| Formula | System | Theory | Remark | Result |
|---|---|---|---|---|
| amorphous Al₂O₃ surface with OH at an areal density of 7.2 nm⁻² | surface O atom (bonded to H and 2 Al; donating an H bond to O; 3.4 Å below the adsorbate-free surface's top heavy atom) beside intact adsorbed Ta(NMe2)5, coverage 0.45 per nm² | HSE06 ΔSCF on r2SCAN+rVV10 geometries | its lab check passed, but had no case like this; one small patch, and a learned potential made the glass; the surface is metastable, as it has a lower form; partly dissociated, with a bond stretched by over 18%; at best metastable, as a reacted form is lower; a bond of the surface opens | O 1s binding energy (referenced to the vacuum level of the adsorbate-free surface, calibrated to one measured line) 536.76 eV; EB(O 1s) − EB(substrate O 1s) 0.77 eV |
| clean monoclinic HfO₂(1̄11) surface | surface O atom (bonded to 2 Hf, and to Al of the adsorbate; level with the adsorbate-free surface's top heavy atom) beside intact adsorbed AlMe3, coverage 0.76 per nm² | PBEsol ΔSCF on r2SCAN+rVV10 geometries | its lab check passed, but had no case like this | O 1s binding energy (referenced to the vacuum level of the adsorbate-free surface, calibrated to one measured line) 535.27 eV; EB(O 1s) − EB(substrate O 1s) -0.39 eV |
| amorphous SiO₂ surface with OH at an areal density of 4.1 nm⁻² | surface O atom (bonded to Si, and to Si of the adsorbate; 0.4 Å below the adsorbate-free surface's top heavy atom) beside the adsorbed product of the step O-H* + SiHMe(OEt)2 → O-SiHMe(OEt)* + EtOH, coverage 0.69 per nm² | r2SCAN ΔSCF on r2SCAN+rVV10 geometries | its lab check passed, but had no case like this; one small patch, and a learned potential made the glass; the surface is metastable, as it has a lower form; the product may have lower forms | O 1s binding energy (referenced to the vacuum level of the adsorbate-free surface, calibrated to one measured line) 537.93 eV; EB(O 1s) − EB(substrate O 1s) -0.27 eV; initial-state term of ΔEB(O 1s) relative to the substrate line -0.32 eV; core-hole screening contribution to the O 1s BE shift relative to the substrate signal 0.05 eV |